compound  system  method  remark  result
oxidation of the Ge-Ge bond in the GeH$_2$(OH)-GeH$_3$ cluster (a model for germanium) by H$_2$O$_2$ in the presence of HF in aqueous medium  3 extra waters included explicitly, relative to the preassociated etchant at 1 M, multistep oxidation path  ωB97M-V/SMD//B3LYP-D4  this method missed its lab check; the change with temperature is unreliable; probably too high, as this functional overestimates saddles with a long O-O bond; ωB97M-V's barriers for Ge and SiGe are far above those from measured etch rates  effective activation Gibbs energy at 80 °C (maximum rise above the lowest preceding minimum, reactants included) 132.7 kJ mol⁻¹; log₁₀(k$_{TST}$/s⁻¹) per bond (80 °C, [preassociated etchant] = 1 M) -6.8
oxidation of the Si-Si bond in the silicon cluster model SiH$_2$(SiH$_3$)-SiH$_3$ by H$_2$O$_2$ in aqueous solution  multistep oxidation in 1 M etchant with 6 extra explicit solvent waters  ωB97M-V/SMD//B3LYP-D4  this method missed its lab check; the change with temperature is unreliable  effective activation Gibbs energy at 80 °C (maximum rise above the lowest preceding minimum, reactants included) 133.9 kJ mol⁻¹; log10 of the per-bond transition state theory rate in s⁻¹ at 80 °C in 1 M etchant -6.9
the aqueous cleavage of the Hf-N bond of Hf(OH)3-NHHf(OH)3 (a cluster model of the oxidised surface of a nitride of Hf) by HF2⁻  3 further explicit waters, etchant at 1 mol/L, a path on which the metal first binds the new group  ωB97M-V/SMD//B3LYP-D4  this method missed its lab check; the change with temperature is unreliable; rough, as its top isn't a saddle; the metal has fewer neighbors than in many solids, so may react far more easily than its film; the metal may hold too few waters; ωB97M-V's barriers on metals are below measured ones; forms with a further bridge, which can be much lower, were left out  effective activation Gibbs energy at 80 °C (maximum rise above the lowest preceding minimum, reactants included) 65.1 kJ mol⁻¹; log10 of the per-bond transition state theory rate in s⁻¹ at 80 °C in 1 M etchant 3.2
Si–N bond scission by N(CH$_3$)$_4$⁺/OH⁻ in water for the Si(NH$_2$)$_3$-N(SiH$_3$)$_2$ cluster model of silicon nitride  1 M pre-complexed etchant, +3 explicit H2O, associative route  ωB97M-V/SMD//B3LYP-D4  this method missed its lab check; the change with temperature is unreliable; ωB97M-V's Si-N barriers are far below those from measured etch rates  effective activation Gibbs energy at 80 °C (maximum rise above the lowest preceding minimum, reactants included) 62.7 kJ mol⁻¹; log₁₀(k$_{TST}$/s⁻¹) per bond (80 °C, [preassociated etchant] = 1 M) 3.6